DFT results

wurtzite GaN [P63mc], Sr on Ga's site, charge 0, spin 1/2, about Cs symmetry, nucleus: Ga with 4 N at 1.93 to 1.95 Å, 3.29 Å from the atom with the most spin
functional: DD-PBE0 on HSE06 geometries
quadrupole coupling eQVzz/h of ⁶⁹Ga: -4.39 MHz
net spin on the atom (in its Voronoi cell): -0.002 electrons

β-gallium oxide [C2/m, no. 12], O-site C complexed with Ga-site Mg, charge +2, spin 1/2, on the O site with 3 Ga at a mean 1.91 Å and the Ga site with 6 O at a mean 2.00 Å, about C1 symmetry, nucleus: Ga with 4 O at 1.79 to 1.95 Å, 2.59 Å from the atom with the most spin
functional: HSE06
quadrupole coupling eQVzz/h of ⁶⁹Ga: 39.7 MHz
field-gradient asymmetry η: 0.46
net spin on the atom (in its Voronoi cell): 0.017 electrons
net s spin on the atom (in its PAW sphere): 0.005 electrons
net p spin on the atom (in its PAW sphere): 0.007 electrons
net d spin on the atom (in its PAW sphere): 0.005 electrons